Task: estimate the LAK ΔSCF on r2SCAN geometries result for a Zn atom (with a share of the trapped electrons; neighbours O at 1.97, 1.97 and 2.01 Å; nearest metal Zn at 2.51 Å; 5.08 Å from the defect) at an O vacancy holding one H (charge -1; as H on metal; the missing O was bonded to 4 Zn; nearest metals Zn at 1.8 Å, Zn at 1.8 Å, Zn at 2.2 Å, Zn at 2.7 Å and Zn at 3.3 Å) in amorphous Ga-Zn mixed oxide with a molar Ga-to-Zn ratio of 1:5 (remark: not checked against measurements; a learned potential made the glass; metals trap two of the electrons, and in HSE06 such forms are almost never as stable as charge +1; without the cell's charged background, about 0.2 eV higher per unit of positive charge).
Answer: core-level Zn 2p binding-energy shift (relative to its element's mean in the defect-free film) -0.53 eV

Q: What does LAK ΔSCF on r2SCAN geometries give for a Zn atom (neighbours O at 1.85, 1.86 and 1.90 Å; nearest metal Ga at 3.10 Å; 2.3 Å from the defect) at an O vacancy (charge +2; the missing O was bonded to 2 Ga and 1 Zn; nearest metals Zn at 2.3 Å, Ga at 2.5 Å, Ga at 2.7 Å, In at 3.3 Å and Ga at 3.8 Å) in a-InGaZnO<sub>4</sub> at a low density of 5.24 g/cm³ (remark: not checked against measurements; a learned potential made the glass; includes a lasting rearrangement of the glass; without the cell's charged background, about 0.2 eV higher per unit of positive charge)?
A: The core-level Zn 2p binding-energy shift (relative to its element's mean in the defect-free film) is 0.45 eV.

Q: What does HSE06 ΔSCF on r2SCAN geometries give for a Zn atom (neighbours O at 1.88, 1.93, 1.95 and 2.12 Å; nearest metal Zn at 2.90 Å) in amorphous InGaZnO_x (In/Ga/Zn molar ratio 2/2/1) (defect-free, quenched sample 2) (remark: not checked against measurements; a learned potential made the glass)?
A: The core-level Zn 2p binding-energy shift (relative to its element's mean in the defect-free film) is -0.28 eV.

Task: estimate the r2SCAN ΔSCF result for a Zn atom (neighbours O at 1.85, 1.89 and 1.95 Å; nearest metal Zn at 2.57 Å; 2.62 Å from the defect) at an O vacancy (charge +2; the missing O was bonded to 1 Ga and 3 Zn; nearest metals Zn at 2.1 Å, Ga at 2.3 Å, Zn at 2.5 Å, Zn at 2.6 Å and Zn at 3.1 Å) in amorphous InGaZnO_x (In/Ga/Zn molar ratio 1/3/6) (remark: not checked against measurements; a learned potential made the glass; includes a lasting rearrangement of the glass; without the cell's charged background, about 0.2 eV higher per unit of positive charge).
Answer: core-level Zn 2p binding-energy shift (relative to its element's mean in the defect-free film) 0.58 eV

Q: What does LAK ΔSCF on r2SCAN geometries give for a Zn atom (neighbours O at 1.89, 1.95 and 2.01 Å; H at 1.71 Å; nearest metal Zn at 2.75 Å; 1.71 Å from the defect) at an O vacancy holding two H (charge 0; as two H on metals; the missing O was bonded to 1 In and 3 Zn; nearest metals Zn at 2.0 Å, Zn at 2.1 Å, In at 2.4 Å, Zn at 2.6 Å and Zn at 2.6 Å) in amorphous In-Zn mixed oxide with a molar In-to-Zn ratio of 1:5 (remark: not checked against measurements; a learned potential made the glass)?
A: The core-level Zn 2p binding-energy shift (relative to its element's mean in the defect-free film) is 0.06 eV.

Q: What does LAK ΔSCF on r2SCAN geometries give for a Zn atom (neighbours O at 1.91, 1.91 and 2.02 Å; H at 1.71 Å; nearest metal Zn at 2.83 Å; 1.71 Å from the defect) at interstitial H (charge -1; as H on metal; nearest metals Zn at 1.7 Å, Zn at 1.7 Å, Zn at 2.8 Å, Ga at 2.8 Å and Zn at 3.1 Å) in amorphous Ga-Zn oxide (Ga:Zn = 1:2) (remark: not checked against measurements; a learned potential made the glass; usually not the lowest form at this charge; without the cell's charged background, about 0.2 eV higher per unit of positive charge)?
A: The core-level Zn 2p binding-energy shift (relative to its element's mean in the defect-free film) is -0.26 eV.

Task: estimate the HSE06 ΔSCF on r2SCAN geometries result for Te<sub>O</sub> in wurtzite zinc monoxide (space group P6<sub>3</sub>mc, hexagonal) (charge 0, atom: Zn with 3 O at 1.96 Å and 1 Te at 2.47 Å, 2.5 Å from the defect) (remark: such values missed their lab check, which had only other elements).
Answer: core-level Zn 2p binding-energy shift (relative to the perfect crystal) 0.20 eV

Q: What does HSE06 ΔSCF on r2SCAN geometries give for a Zn atom (neighbours O at 2.02, 2.02, 2.03, 2.14 and 2.33 Å; nearest metal Zn at 2.83 Å) in amorphous In-Ga-Zn oxide (In:Ga:Zn = 1:1:4) (defect-free, quenched sample 1) (remark: not checked against measurements; a learned potential made the glass)?
A: The core-level Zn 2p binding-energy shift (relative to its element's mean in the defect-free film) is 0.07 eV.

Q: What does r2SCAN ΔSCF give for a Zn atom (neighbours O at 1.87, 1.94, 1.96 and 2.37 Å; nearest metal Zn at 2.79 Å; 2.82 Å from the defect) at interstitial H (charge +1; as a hydroxyl; nearest metals Zn at 2.4 Å, Zn at 2.4 Å, In at 2.6 Å, Zn at 2.8 Å and Zn at 2.9 Å) in amorphous In-Ga-Zn oxide (In:Ga:Zn = 3:1:1) (remark: not checked against measurements; a learned potential made the glass; without the cell's charged background, about 0.2 eV higher per unit of positive charge)?
A: The core-level Zn 2p binding-energy shift (relative to its element's mean in the defect-free film) is 0.37 eV.

Q: What does r2SCAN ΔSCF give for a Zn atom (neighbours O at 1.96, 1.98 and 2.06 Å; H at 1.67 Å; nearest metal In at 2.92 Å; 1.67 Å from the defect) at interstitial H (charge -1; as H on metal; nearest metals Zn at 1.7 Å, In at 1.8 Å, Ga at 2.8 Å, In at 3.2 Å and Zn at 3.2 Å) in amorphous InGaZnO_x (In/Ga/Zn molar ratio 1/3/2) (remark: not checked against measurements; a learned potential made the glass; the structure isn't a minimum in HSE06; usually not the lowest form at this charge; without the cell's charged background, about 0.2 eV higher per unit of positive charge)?
A: The core-level Zn 2p binding-energy shift (relative to its element's mean in the defect-free film) is 0.19 eV.

Q: What does r2SCAN ΔSCF give for a Zn atom (neighbours O at 2.01, 2.01, 2.03 and 2.05 Å; H at 1.78 Å; nearest metal Zn at 2.72 Å; 1.78 Å from the defect) at interstitial H (charge -1; as H on metal; nearest metals Zn at 1.8 Å, In at 1.9 Å, Zn at 2.0 Å, Zn at 3.0 Å and In at 3.1 Å) in amorphous In-Zn mixed oxide with a molar In-to-Zn ratio of 1:1 (remark: not checked against measurements; a learned potential made the glass; it may ionize in a larger cell; usually not the lowest form at this charge; without the cell's charged background, about 0.2 eV higher per unit of positive charge)?
A: The core-level Zn 2p binding-energy shift (relative to its element's mean in the defect-free film) is -0.42 eV.

Q: What does LAK ΔSCF on r2SCAN geometries give for a Zn atom (with a share of the trapped electrons; neighbours O at 1.93, 1.98 and 2.01 Å; nearest metal In at 2.77 Å; 2.1 Å from the defect) at an O vacancy (charge 0; the missing O was bonded to 3 In and 1 Zn; nearest metals In at 1.2 Å, Zn at 2.1 Å, In at 2.3 Å, In at 3.1 Å and In at 3.2 Å) in amorphous In-Zn mixed oxide with a molar In-to-Zn ratio of 1:2 (remark: not checked against measurements; a learned potential made the glass; the structure isn't a minimum in HSE06)?
A: The core-level Zn 2p binding-energy shift (relative to its element's mean in the defect-free film) is -0.19 eV.